Calculated properties

| crystal | system | functional | remark | result |
|---|---|---|---|---|
| α-cristobalite SiO₂(101) slab bearing 4.9 single silanols (≡Si-OH) per square nanometer of surface | band of the bend of OH bonded to Si (mixed with the Si-O stretch of OH bonded to Si; motion of the slab's own bonds; the lower in wavenumber of 2 such; 4 modes per cell) at the reacting site before the step Ge-O-H* + HfCl4 → Ge-O-HfCl3* + HCl (earlier: GeCl4 binds at O-H and loses Cl as HCl, then H2O replaces the grafted group's Cl with OH, releasing HCl (three times)), 1.6 nm² surface cell | PBEsol | not checked against measurements; rough, from few k-points | in-plane IR intensity per cell (x + y) 270 km/mol |
| alpha-alumina | vacancy–C complex (Vac_O–C_O), μ_tot(q = +2) = 0 μB, μ_tot(q = +1) = 1 μB, q = +1 in a metastable atomic configuration | DD-r2SCAN | it has rearranged away from the named sites; a lower electronic state was found; such values missed their lab check | spectral width of the emission at T = 0 K (h⁺ capture, initial q = +1) 0.68 eV |
| trisilylamine adsorbed on amorphous HfO2 with 6.7 F per nm² | associative (non-dissociative) adsorption at 0.84 nm⁻² | r2SCAN+rVV10 | not checked against measurements; one small patch, and a learned potential made the glass; the surface is metastable, as it has a lower form | adsorption energy E_ads (negative = exothermic) -1.08 eV |
| gas-phase abstraction Al(CH3CH(CH3)O)(CH3)2 + H → Al(CH3CH(CH3)O)(CH2)(CH3) + H2 | - | r2SCAN-D4//ωB97X-D3(BJ) | the same calculation in ωB97M-V missed its lab check on activation energies | enthalpic barrier at 298 K from infinitely separated reactants along the doublet reaction path 2.0 kJ mol⁻¹ |